Calculated properties

formula & symmetry & functional & offset of the lowest direct gap above the band gap computed with DD-r²SCANH [eV] \\
\hline
TlCaCl3 (thallium calcium chloride) & Pnma, No. 62 & DD-r2SCANH with spin-orbit coupling & 0.05 \\
BaTa2O3(AsO4)2 & R32, No. 155 & DD-r2SCANH with spin-orbit coupling & 0.00 \\
GeI2 & R-3 & DD-r2SCANH with spin-orbit coupling & 0.59 \\
NaInO2 & R-3m & DD-r2SCANH with spin-orbit coupling & 0.09 \\
CuI (copper iodide) & P4/nmm, No. 129 & DD-r2SCANH with spin-orbit coupling & 0.00 \\
LiSiBO4 & C2221 & DD-r2SCANH & 0.00 \\
CrTiO5 & P4/n, No. 85 & DD-r2SCANH & 0.30 \\
Li7Sr2CuN4 & Imm2, No. 44 & DD-r2SCANH with spin-orbit coupling & 0.13 \\
TlCdCl3 (thallium cadmium chloride) & Pnma, No. 62 & DD-r2SCANH with spin-orbit coupling & 0.40 \\
Sr2BiGaO6 & P21/c, No. 14 & DD-r2SCANH with spin-orbit coupling & 0.03 \\
Zn5TeSe4 & R3m & DD-r2SCANH with spin-orbit coupling & 0.00 \\
PbTiF6 & R-3m, No. 166 & DD-r2SCANH with spin-orbit coupling & 0.14 \\